Calculated properties

B20 NiSi (P213), W substituting for Si, 1 in 16
functional: r2SCAN+SOC
ΔE<sub>sub</sub>: 0.79 eV

In<sub>5</sub>AgTe<sub>8</sub> (P-42m), As-for-Te substitution (As<sub>Te</sub>) (next to 3 In), substitution level 1/16
functional: r2SCAN+D3(BJ)
remark: doubtful
ΔE<sub>sub</sub>: 0.81 eV

Ti2Ru3Ga (P-3m1), In substituting for Ga, 1 in 6
functional: r²SCAN
ΔE<sub>sub</sub>: 1.11 eV

alpha′-InAg<sub>3</sub>, Ni-for-Ag substitution (Ni<sub>Ag</sub>), substitution level 1/24
functional: rev-vdW-DF2
remark: doubtful: it includes the strain energy of another functional's geometry
ΔE<sub>sub</sub>: 0.32 eV

SnSr<sub>2</sub>O<sub>4</sub> (P4<sub>2</sub>/ncm), Pd-for-Sn substitution (Pd<sub>Sn</sub>), substitution level 1/4
functional: DFT-LDA
remark: doubtful: it includes the strain energy of another functional's geometry
ΔE<sub>sub</sub>: 3.60 eV

MoTiSi (Pnma), Pt-for-Mo substitution (Pt<sub>Mo</sub>), substitution level 1/8
functional: r2SCAN+D3(BJ)-ATM+SOC
remark: doubtful: it includes the strain energy of another functional's geometry
ΔE<sub>sub</sub>: -0.17 eV

MoCa<sub>2</sub>N<sub>3</sub> (P-1), C-for-N substitution (C<sub>N</sub>) (site 2 of 3), substitution level 1/18
functional: HSE
ΔE<sub>sub</sub>: 2.16 eV

In<sub>3</sub>Zn<sub>3</sub>Sc<sub>2</sub> (Pmmm), Lu-for-Sc substitution (Lu<sub>Sc</sub>), substitution level 1/8
functional: r2SCAN+SOC
ΔE<sub>sub</sub>: 0.09 eV

LiBa4Sb3O12 (Im-3m), Sr substituting for Ba, 1 in 8
functional: r²SCAN
ΔE<sub>sub</sub>: 0.10 eV

Mg2MoPd9 (P4/mmm), Zn substituting for Mg, 1 in 8
functional: r²SCAN
ΔE<sub>sub</sub>: 0.56 eV

Bi5SbTe9 (P3m1), Sn substituting for Bi (site 4 of 5), 1 in 15
functional: PET-OMat-S+D3(BJ) (machine-learned potential)
ΔE<sub>sub</sub>: -0.13 eV

TaS<sub>2</sub>H (R3m), Se-for-S substitution (Se<sub>S</sub>) (site 1 of 2), substitution level 1/14
functional: mBEEF
remark: doubtful: it includes the strain energy of another functional's geometry
ΔE<sub>sub</sub>: 0.33 eV

In<sub>2</sub>Ca<sub>5</sub> (C2/c), Hg-for-In substitution (Hg<sub>In</sub>), substitution level 1/8
functional: r²SCAN
ΔE<sub>sub</sub>: 0.34 eV

Y<sub>2</sub>CaO<sub>4</sub> (Cmcm), Hf-for-Y substitution (Hf<sub>Y</sub>), substitution level 1/8
functional: MACE-MPA-0+D3(BJ) (machine-learned potential)
ΔE<sub>sub</sub>: -0.06 eV

ordered Sc<sub>0.25</sub>In<sub>0.5</sub>Ga<sub>0.25</sub>N (R3m), Mg-for-In substitution (Mg<sub>In</sub>) (site 2 of 2), substitution level 1/8
functional: HSE
remark: doubtful: it includes the strain energy of another functional's geometry
ΔE<sub>sub</sub>: -0.78 eV

BaPd3Ge (Imma), Si substituting for Ge, 1 in 6
functional: PET-OMAD-S (machine-learned potential)
ΔE<sub>sub</sub>: -0.31 eV